{"formula": "Ba2SnO4", "sg": "I4/mmm", "xc": "DFT (PBE)", "GH [GPa]": 51.28, "isotropic Young's modulus in the Voigt–Reuss–Hill (VRH) scheme [GPa]": 130.4, "elastic constant C11 [GPa]": 169.4, "elastic constant C12 [GPa]": 46.43, "elastic constant C13 [GPa]": 62.72}
{"formula": "PtCu5Al2", "sg": "R-3m", "case": "at 4 GPa", "xc": "EAM (force field)", "cell volume per atom [Å3/atom]": 12.5}